DFT results

Within HSE06 on r2SCAN geometries, a Zn atom (bonded to 4 O; 2.57 Å from the defect) at interstitial H (charge +1; as a hydroxyl; nearest metals Zn at 2.4 Å, Zn at 2.4 Å, Zn at 2.6 Å, In at 2.6 Å and In at 2.9 Å) in amorphous indium-zinc oxide (1:3 In:Zn) (remark: such values missed their lab check; a learned potential made the glass) is found to have a ⁶⁷Zn C_Q of 23.3 MHz.
Within LAK on r2SCAN geometries, a Zn atom (bonded to 4 O; 2.24 Å from the defect) at interstitial H (charge -1; as a hydroxyl; nearest metals Zn at 2.2 Å, Zn at 2.2 Å, Zn at 2.6 Å, In at 2.7 Å and In at 2.9 Å) in amorphous In-Zn oxide (In:Zn = 1:2) (remark: such values missed their lab check; a learned potential made the glass; it may ionize in a larger cell; metals trap two of the electrons, and in HSE06 such forms are almost never as stable as charge +1) is found to have a ⁶⁷Zn C_Q of 22.3 MHz.